Calculated properties

DFT-PBEsol run on tetragonal As2MgPd5Y (P4/mmm) finished: cell volume per atom = 16.6 Å³/atom
PET-OMAD-S (machine-learned potential) run on monoclinic ordered Ta1.25Nb0.75N3 (Pm) finished: cell volume per atom = 9.8 Å³/atom
r²SCAN+rVV10 run on rhombohedral Fe3Ni (R-3m) finished: cell volume per atom = 11.4 Å³/atom
DFT-PBEsol run on trigonal F6NbZn (P312) finished: cell volume per atom = 12.9 Å³/atom